DFT results

| formula | symmetry | system | method | result |
|---|---|---|---|---|
| Th2SbO2I | No. 99 | on the lattice of Th2AsO2I | MACE-MPA-0 (machine-learned potential) | shear modulus (Hill average) 62.67 GPa; Young's modulus (Hill average) 160.0 GPa; elastic constant C11 170.0 GPa; elastic constant C12 92.28 GPa; elastic constant C13 92.49 GPa; elastic constant C33 180.7 GPa |
| CrIr3Si4 | No. 146 | - | PET-OMat-S (machine-learned potential) | shear modulus (Hill average) 47.27 GPa; Young's modulus (Hill average) 126.8 GPa; elastic constant C11 239.8 GPa; elastic constant C12 98.35 GPa; elastic constant C13 66.04 GPa; elastic constant C33 253.0 GPa |
| Cu3Se2 | No. 99 | - | PET-OMAD-S (machine-learned potential) | shear modulus (Hill average) 23.15 GPa; Young's modulus (Hill average) 63.25 GPa; elastic constant C11 119.6 GPa; elastic constant C12 51.00 GPa; elastic constant C13 61.18 GPa; elastic constant C33 122.3 GPa |
| ordered TiTa0.5Nb0.5O4 | No. 30 | - | MACE-MPA-0 (machine-learned potential) | shear modulus (Hill average) 74.38 GPa; Young's modulus (Hill average) 199.2 GPa; Poisson's ratio (Hill average) 0.339; longitudinal speed of sound in a polycrystal 7.102 km/s; transverse speed of sound in a polycrystal 3.501 km/s; elastic Debye temperature 520.8 K |